orthorhombic Rh4ScLa2Ge3 in C222 | HSE12s | electronic density of states near the Fermi level (within about 0.4 eV): 0.447 states/eV per atom